1. zinc-blende silicon carbide, substitutional Mg impurity at the Si site (Mg_Si), 3C polytype, charge +1, spin 3/2, about Td symmetry, nucleus: Si with 4 C at 1.88 to 1.89 Å, 3.42 Å from the atom with the most spin, mean of 12 alike: r2SCAN on HSE06 geometries net spin within the atom's Voronoi cell -0.002 electrons